DFT results

Formula  Case  Functional  Remark  Indium-115 quadrupolar coupling C_Q [MHz]  Electric field gradient asymmetry parameter
low-density a-InGaZnO4 (ρ = 5.24 g/cm³)  In atom (bonded to 6 O; to 5 O without the defect; 2.72 Å from the defect) at interstitial H (charge +1; as a hydroxyl; nearest metals Zn at 2.4 Å, Zn at 2.5 Å, In at 2.7 Å, Ga at 3.5 Å and In at 3.6 Å)  r2SCAN meta-GGA  such values missed their lab check, which had only other elements; a learned potential made the glass  -238  0.72